1. Sc3Au11 (Immm, no. 71): r²SCAN Sc 3d partial density of states at the Fermi level per eV per Sc atom 0.96, Au 5d partial density of states at the Fermi level per eV per Au atom 0.091
2. ZrFeCo (Imma, no. 74): r²SCAN Zr 4d partial density of states at the Fermi level per eV per Zr atom 0.67, Fe 3d partial density of states at the Fermi level per eV per Fe atom 0.50, Co 3d partial density of states at the Fermi level per eV per Co atom 0.64
3. NiAu3As8 (R-3, no. 148): r²SCAN Ni 3d partial density of states at the Fermi level per eV per Ni atom 0.64, Au 5d partial density of states at the Fermi level per eV per Au atom 0.21, As 4s partial density of states at the Fermi level per eV per As atom 0.065, As 4p partial density of states at the Fermi level per eV per As atom 0.38
4. Pd8Cu2S (Immm): r²SCAN Pd 4d partial density of states at the Fermi level per eV per Pd atom 0.60, Cu 3d partial density of states at the Fermi level per eV per Cu atom 0.33, S 3p partial density of states at the Fermi level per eV per S atom 0.55
5. La5Ag2Au5 (C2/m, no. 12): r²SCAN La 5d partial density of states at the Fermi level per eV per La atom 0.95, La 4f partial density of states at the Fermi level per eV per La atom 0.11, Ag 4d partial density of states at the Fermi level per eV per Ag atom 0.029, Au 5d partial density of states at the Fermi level per eV per Au atom 0.055
6. VFe4Rh (Cmmm): r²SCAN V 3d partial density of states at the Fermi level per eV per V atom 0.62, Fe 3d partial density of states at the Fermi level per eV per Fe atom 0.51, Rh 4d partial density of states at the Fermi level per eV per Rh atom 0.35
7. BaAg6Se4 (I4/mmm, no. 139): r²SCAN Ag 4d partial density of states at the Fermi level per eV per Ag atom 0.005, Ba 5d partial density of states at the Fermi level per eV per Ba atom 0.001, Se 4p partial density of states at the Fermi level per eV per Se atom 0.020
8. LaAu5Zn (I-4m2, no. 119): r²SCAN La 5d partial density of states at the Fermi level per eV per La atom 0.90, La 4f partial density of states at the Fermi level per eV per La atom 0.094, Au 5d partial density of states at the Fermi level per eV per Au atom 0.065, Zn 3d partial density of states at the Fermi level per eV per Zn atom 0.004
9. MnFe2Ge2 (Pmma, no. 51): r²SCAN Mn 3d partial density of states at the Fermi level per eV per Mn atom 0.37, Fe 3d partial density of states at the Fermi level per eV per Fe atom 0.63, Ge 4s partial density of states at the Fermi level per eV per Ge atom 0.030, Ge 4p partial density of states at the Fermi level per eV per Ge atom 0.21
10. Sc4Al3 (P6/mmm): r²SCAN Sc 3d partial density of states at the Fermi level per eV per Sc atom 1.36, Al 3p partial density of states at the Fermi level per eV per Al atom 0.40
11. CoRhSi (P4/nmm, no. 129): r²SCAN Co 3d partial density of states at the Fermi level per eV per Co atom 0.62, Rh 4d partial density of states at the Fermi level per eV per Rh atom 0.31, Si 3p partial density of states at the Fermi level per eV per Si atom 0.12
12. SrAg7Al5 (Imm2): r²SCAN Sr 4d partial density of states at the Fermi level per eV per Sr atom 0.58, Ag 4d partial density of states at the Fermi level per eV per Ag atom 0.046, Al 3p partial density of states at the Fermi level per eV per Al atom 0.29